DFT results

Task: estimate the AM05 result for barium selenide (Ba3Se) [#166].
Answer: theoretical VBM–CBM gap 0.0 eV

Q: What does DFT-PBEsol give for intermetallic Ba3La [#123]?
A: The Poisson's ratio ν_H in the Hill approximation is 0.239, the v_L (polycrystal) is 2.199 km/s, the polycrystalline shear wave velocity is 1.288 km/s and the elastic Debye temperature θ_D is 115.5 K.